DFT results

LAK on r2SCAN geometries run on a-InGaZnO4 (low density, 5.53 g/cc), O atom (bonded to 3 In at 2.03 to 2.10 Å), defect-free, quenched sample 4 (remark: such values missed their lab check; a learned potential made the glass) finished: quadrupole coupling C_Q of ¹⁷O = 3.29 MHz